DFT results

r²SCAN+rVV10 run on CdLuRbTe3 (space group Cmcm), (011) slab finished: γ_surf = 0.42 J/m2
r²SCAN+rVV10 run on AuCa3 (space group Pnma), (010) slab finished: γ_surf = 0.61 J/m2
r2SCAN run on Mo9Se11 (space group P63/m), (20-21) surface finished: γ_surf = 0.31 J/m2
r2SCAN run on CaO3 (space group Aea2), (100) surface finished: γ_surf = 0.64 J/m2